Calculated properties

Q: What does DFT-LDA give for bismuth substituting for germanium (BiGe) (site 4 of 5) in SnGe₅ (P6₃mc) (1 in every 40 substituted) (remark: doubtful: it includes the strain energy of another functional's geometry)?
A: The substitution energy is 0.86 eV.

Q: What does SevenNet-0+D3(BJ) (machine-learned potential) give for strontium substituting for gadolinium (SrGd) in RbGdTe₄ (P4/nbm) (1 in every 4 substituted)?
A: The substitution energy is 0.56 eV.

Task: estimate the DFT-LDA result for Sn substituting for P (site 3 of 5) in In6Al2P5As3 (P1) (1 in 10) (remark: doubtful).
Answer: net spin moment of the cell 0.187 μB and largest spin moment on one atom 0.053 μB

Task: estimate the MACE-MPA-0 (machine-learned potential) result for SbS₂ (C2/m) (remark: doubtful: it includes the strain energy of another functional's geometry).
Answer: formation energy -0.17 eV/atom